Simulation summary

At the r²SCAN+rVV10 level, alpha-hafnium nitride bromide (absolute temperature 600 K) shows a median v_g (heat carriers, lowest-κ direction) of 1.3 km s⁻¹ and a median relaxation time of heat-carrying phonons along the lowest-κ direction of 26 ps.
According to DFT-r2SCAN, TaAg3Ca2O6 in C2/m, No. 12 (absolute temperature 600 K) has a median v_g (heat carriers, lowest-κ direction) of 1.7 km s⁻¹ and a median relaxation time of heat-carrying phonons along the lowest-κ direction of 2.5 ps.
According to r²SCAN+U, CaCrP2O7 in P-1 (at 300 K) has a median heat-carrier speed in the most thermally conductive direction of 2.4 km s⁻¹ and a median lifetime of phonons carrying heat along the best-conducting direction of 1.6 ps.
According to r²SCAN+rVV10, ordered W0.5Mo0.5Se2 in P-6m2, No. 187 (absolute temperature 600 K) has a median v_g (heat carriers, lowest-κ direction) of 1.4 km s⁻¹ and a median relaxation time of heat-carrying phonons along the lowest-κ direction of 51 ps.
According to DFT-r2SCAN, Ba2AgB2O6 in C2/m, No. 12 (absolute temperature 300 K) has a median heat-carrier speed in the most thermally conductive direction of 1.9 km s⁻¹ and a median lifetime of phonons carrying heat along the best-conducting direction of 5.2 ps.
At the DFT-r2SCAN level, Hg-1223 (Hg1223) (absolute temperature 300 K) shows a median heat-carrier speed in the most thermally conductive direction of 2.1 km s⁻¹ and a median lifetime of phonons carrying heat along the best-conducting direction of 2.4 ps.
According to DFT-r2SCAN, SrRuO3 in C2/m (at 600 K) has a median v_g (heat carriers, lowest-κ direction) of 2.4 km s⁻¹ and a median relaxation time of heat-carrying phonons along the lowest-κ direction of 9.0 ps.
At the r²SCAN+rVV10 level, SrZrSe3 in Pnma (at 600 K) shows a median v_g (heat carriers, lowest-κ direction) of 1.5 km s⁻¹ and a median relaxation time of heat-carrying phonons along the lowest-κ direction of 3.3 ps.
At the DFT-r2SCAN level, ZnP in P-1 (at 600 K) shows a median v_g (heat carriers, lowest-κ direction) of 1.6 km s⁻¹ and a median relaxation time of heat-carrying phonons along the lowest-κ direction of 5.4 ps.
At the DFT-r2SCAN level, WYN3 in C2/c, No. 15 (absolute temperature 300 K) shows a median heat-carrier speed in the most thermally conductive direction of 2.1 km s⁻¹ and a median lifetime of phonons carrying heat along the best-conducting direction of 14 ps.
At the r²SCAN+rVV10 level, rhombohedral diantimony tritelluride in R-3m, No. 166 (absolute temperature 300 K) shows a median heat-carrier speed in the most thermally conductive direction of 1.2 km s⁻¹ and a median lifetime of phonons carrying heat along the best-conducting direction of 8.5 ps.
At the DFT-r2SCAN level, Ta2Pr2O7Cl2 in C2/m, No. 12 (absolute temperature 300 K) shows a median heat-carrier speed in the most thermally conductive direction of 2.6 km s⁻¹ and a median lifetime of phonons carrying heat along the best-conducting direction of 7.0 ps.
At the r²SCAN+rVV10 level, Se2S in C2, No. 5 (absolute temperature 300 K) shows a median v_g (heat carriers, lowest-κ direction) of 1.0 km s⁻¹ and a median relaxation time of heat-carrying phonons along the lowest-κ direction of 5.1 ps.
According to r²SCAN+rVV10, AlSiS in R-3m (at 600 K) has a median heat-carrier speed in the most thermally conductive direction of 2.9 km s⁻¹ and a median lifetime of phonons carrying heat along the best-conducting direction of 9.3 ps.
According to r²SCAN+rVV10, BiYTe3 in R3m, No. 160 (absolute temperature 300 K) has a median v_g (heat carriers, lowest-κ direction) of 1.0 km s⁻¹ and a median relaxation time of heat-carrying phonons along the lowest-κ direction of 71 ps.
According to DFT-r2SCAN, Ga2S3 (digallium trisulfide) in Imm2, No. 44 (absolute temperature 600 K) has a median v_g (heat carriers, lowest-κ direction) of 1.9 km s⁻¹ and a median relaxation time of heat-carrying phonons along the lowest-κ direction of 20 ps.
At the DFT-r2SCAN level, AgMgRhF6 in P-31c (at 600 K) shows a median heat-carrier speed in the most thermally conductive direction of 1.4 km s⁻¹ and a median lifetime of phonons carrying heat along the best-conducting direction of 2.1 ps.
According to r²SCAN+rVV10, ordered In0.25Ga0.75Se in P6_3mc, No. 186 (absolute temperature 300 K) has a median v_g (heat carriers, lowest-κ direction) of 1.3 km s⁻¹ and a median relaxation time of heat-carrying phonons along the lowest-κ direction of 76 ps.
According to r²SCAN+rVV10, ThNI (thorium nitride iodide) in P4/nmm, No. 129 (absolute temperature 600 K) has a median heat-carrier speed in the most thermally conductive direction of 1.9 km s⁻¹ and a median lifetime of phonons carrying heat along the best-conducting direction of 6.6 ps.
According to r²SCAN+rVV10, SiS in Cmc21 (at 300 K) has a median heat-carrier speed in the most thermally conductive direction of 3.8 km s⁻¹ and a median lifetime of phonons carrying heat along the best-conducting direction of 6.0 ps.
At the DFT-r2SCAN level, LaYS3 (lanthanum yttrium sulfide) in P2_1/m, No. 11 (absolute temperature 300 K) shows a median heat-carrier speed in the most thermally conductive direction of 1.6 km s⁻¹ and a median lifetime of phonons carrying heat along the best-conducting direction of 5.3 ps.
At the DFT-r2SCAN level, La3O4Br in Cmcm (at 300 K) shows a median heat-carrier speed in the most thermally conductive direction of 1.5 km s⁻¹ and a median lifetime of phonons carrying heat along the best-conducting direction of 5.4 ps.
According to DFT-r2SCAN, NdB3O6 (neodymium metaborate) in C2/c, No. 15 (absolute temperature 300 K) has a median heat-carrier speed in the most thermally conductive direction of 3.1 km s⁻¹ and a median lifetime of phonons carrying heat along the best-conducting direction of 2.9 ps.
At the r²SCAN+rVV10 level, Bi2Se2S in R-3m, No. 166 (absolute temperature 300 K) shows a median v_g (heat carriers, lowest-κ direction) of 1.3 km s⁻¹ and a median relaxation time of heat-carrying phonons along the lowest-κ direction of 87 ps.